With r²SCAN, we obtain for a substitutional Mg impurity at the In site (Mg_In) (next to 9 In) in In8Co in No. 157 (sublattice concentration 1/24) a DOS near EF (about ±0.4 eV) of 0.506 states/eV per atom.
With HSE, we obtain for the (010) surface of SrS3 in Aea2 (16.1 Å film) an electron affinity χ of 3.29 eV.